gaseous InH3(py)⁺, doublet, in loosely held pieces, cation of: trihydrido(pyridine)indium by ωB97X-D3(BJ) → vibrational zero-point energy 3.097 eV
transformation of surface-bound Mo(NH3)(OH) into surface-bound Mo(H2O)(NH2) on the Mo/N-terminated (001) facet of β-phase Mo2N by harmonic transition-state theory on RPBE//rev-vdW-DF2 (remark: only an estimate, as no saddle converged; further bonds break past the saddle) → log10(kf/s⁻¹) at 200 °C 2.8, log10(kf/s⁻¹) at 300 °C 4.7, log10(kf/s⁻¹) at 400 °C 6.0, log10(k_rev/s⁻¹) at 300 °C 7.7
Mo(N(CH3)2)3 adsorbed on Si-terminated hexagonal MoSi2(10-11) by RPBE//rev-vdW-DF2 (remark: the same calculation in rev-vdW-DF2 missed its lab check) → formation energy taking Mo(s), CH4(g), NH3(g) and H2(g) as the reference states 7.71 eV
wurtzite beryllium monoxide, As on the O site by r2SCAN → As–O nearest-neighbour bond length for charge +5 1.77 Å, displacement of As from the lattice site in charge state +5 1.24 Å, As–O nearest-neighbour bond length for charge +3 1.90 Å, displacement of As from the lattice site in charge state +3 0.41 Å, As–Be nearest-neighbour bond length for charge +2 2.17 Å, displacement of As from the lattice site in charge state +2 0.19 Å